detailed balance with unit sticking on rev-vdW-DF2 run on SiH3Br adsorbed on Mo(111) (remark: this method missed its lab check on binding energies) finished: log10 of the desorption rate constant in s⁻¹ (200 °C) = -6.2, log10 of the desorption rate constant in s⁻¹ (300 °C) = -2.3, log10 of the desorption rate constant in s⁻¹ (400 °C) = 0.3
detailed balance with unit sticking on r2SCAN+rVV10//rev-vdW-DF2 run on HN(CH₃)₂ on Co(0001) (remark: the same calculation in rev-vdW-DF2 missed its lab check on binding energies) finished: log10 of the desorption rate constant in s⁻¹ (200 °C) = 4.6, log10 of the desorption rate constant in s⁻¹ (300 °C) = 6.7, log10 of the desorption rate constant in s⁻¹ (400 °C) = 8.1
detailed balance with unit sticking on RPBE//rev-vdW-DF2 run on SiI2 adsorbed on Si-terminated C54-TiSi2(111) (remark: the same calculation in rev-vdW-DF2 missed its lab check on binding energies; some starts fell apart, so it may be short-lived) finished: log10 of the desorption rate constant in s⁻¹ (200 °C) = 3.9, log10 of the desorption rate constant in s⁻¹ (300 °C) = 6.2, log10 of the desorption rate constant in s⁻¹ (400 °C) = 7.8
detailed balance with unit sticking on optB88-vdW//rev-vdW-DF2 run on SiH₃F adsorbed on the Si-terminated (112) surface of tetragonal MoSi₂ (remark: the same calculation in rev-vdW-DF2 missed its lab check on binding energies) finished: log10 of the desorption rate constant in s⁻¹ (200 °C) = 11.8, log10 of the desorption rate constant in s⁻¹ (300 °C) = 12.2, log10 of the desorption rate constant in s⁻¹ (400 °C) = 12.5
detailed balance with unit sticking on optB88-vdW//rev-vdW-DF2 run on SiH₃OCH(CH₂N(CH₃)₂)(CH₃) adsorbed on the Ni(111) surface (remark: the same calculation in rev-vdW-DF2 missed its lab check on binding energies) finished: log10 of the desorption rate constant in s⁻¹ (200 °C) = 6.8, log10 of the desorption rate constant in s⁻¹ (300 °C) = 8.5, log10 of the desorption rate constant in s⁻¹ (400 °C) = 9.7
detailed balance with unit sticking on rev-vdW-DF2 run on SiI₃N(C(CH₃)(NCH₃))(CH₃)* on CoSi(100) (Co/Si termination) (remark: this method missed its lab check on binding energies; a lower, chelated state may have been missed; some starts fell apart, so it may be short-lived) finished: log10 of the desorption rate constant in s⁻¹ (200 °C) = 0.6, log10 of the desorption rate constant in s⁻¹ (300 °C) = 4.2, log10 of the desorption rate constant in s⁻¹ (400 °C) = 6.7
detailed balance with unit sticking on rev-vdW-DF2 run on SiF₂(CH₃)₂ on W(110) (remark: this method missed its lab check on binding energies) finished: log10 of the desorption rate constant in s⁻¹ (200 °C) = 11.9, log10 of the desorption rate constant in s⁻¹ (300 °C) = 12.6, log10 of the desorption rate constant in s⁻¹ (400 °C) = 13.0
detailed balance with unit sticking on rev-vdW-DF2 run on CH₃CH₂CHCH₂ on Ru(101̄5) (remark: this method missed its lab check on binding energies) finished: log10 of the desorption rate constant in s⁻¹ (200 °C) = -3.3, log10 of the desorption rate constant in s⁻¹ (300 °C) = 0.3, log10 of the desorption rate constant in s⁻¹ (400 °C) = 2.9
detailed balance with unit sticking on optB88-vdW//rev-vdW-DF2 run on HCN adsorbed on the Mo/N-terminated (001) surface of β-Mo₂N (remark: the same calculation in rev-vdW-DF2 missed its lab check on binding energies) finished: log10 of the desorption rate constant in s⁻¹ (200 °C) = -7.4, log10 of the desorption rate constant in s⁻¹ (300 °C) = -3.2, log10 of the desorption rate constant in s⁻¹ (400 °C) = -0.3
detailed balance with unit sticking on optB88-vdW//rev-vdW-DF2 run on Al(C₂H₅)Cl₂ on the mixed aluminum/cobalt-terminated CoAl (110) surface (remark: the same calculation in rev-vdW-DF2 missed its lab check on binding energies; some starts fell apart, so it may be short-lived) finished: log10 of the desorption rate constant in s⁻¹ (200 °C) = -2.0, log10 of the desorption rate constant in s⁻¹ (300 °C) = 1.3, log10 of the desorption rate constant in s⁻¹ (400 °C) = 3.6
detailed balance with unit sticking on optB88-vdW//rev-vdW-DF2 run on surface-bound N₂ on silicon-terminated TaSi₂(101̄2) (remark: the same calculation in rev-vdW-DF2 missed its lab check on binding energies) finished: log10 of the desorption rate constant in s⁻¹ (200 °C) = 11.9, log10 of the desorption rate constant in s⁻¹ (300 °C) = 12.5, log10 of the desorption rate constant in s⁻¹ (400 °C) = 12.9
detailed balance with unit sticking on r2SCAN+rVV10//rev-vdW-DF2 run on CH₂CCH₂ on Ir(211) (remark: the same calculation in rev-vdW-DF2 missed its lab check on binding energies) finished: log10 of the desorption rate constant in s⁻¹ (200 °C) = -16.8, log10 of the desorption rate constant in s⁻¹ (300 °C) = -10.8, log10 of the desorption rate constant in s⁻¹ (400 °C) = -6.5
detailed balance with unit sticking on optB88-vdW//rev-vdW-DF2 run on TiI₄/TiSi(210) (Si termination, lattice parameters b < c < a) (remark: the same calculation in rev-vdW-DF2 missed its lab check on binding energies) finished: log10 of the desorption rate constant in s⁻¹ (200 °C) = -13.9, log10 of the desorption rate constant in s⁻¹ (300 °C) = -8.4, log10 of the desorption rate constant in s⁻¹ (400 °C) = -4.6
detailed balance with unit sticking on optB88-vdW//rev-vdW-DF2 run on CH₃CH(CH₃)NC(CH₃)NC(CH₃)CH₃ on Cu(111) (remark: the same calculation in rev-vdW-DF2 missed its lab check on binding energies) finished: log10 of the desorption rate constant in s⁻¹ (200 °C) = 8.5, log10 of the desorption rate constant in s⁻¹ (300 °C) = 10.5, log10 of the desorption rate constant in s⁻¹ (400 °C) = 11.8
detailed balance with unit sticking on rev-vdW-DF2 run on CO2 adsorbed on Ru/Si-terminated CsCl-type RuSi(110) (remark: this method missed its lab check on binding energies) finished: log10 of the desorption rate constant in s⁻¹ (200 °C) = 12.4, log10 of the desorption rate constant in s⁻¹ (300 °C) = 12.5, log10 of the desorption rate constant in s⁻¹ (400 °C) = 12.6
detailed balance with unit sticking on rev-vdW-DF2 run on adsorbed TiI₃ on the Al-terminated γ-TiAl(110) surface (remark: this method missed its lab check on binding energies) finished: log10 of the desorption rate constant in s⁻¹ (200 °C) = -14.1, log10 of the desorption rate constant in s⁻¹ (300 °C) = -8.6, log10 of the desorption rate constant in s⁻¹ (400 °C) = -4.7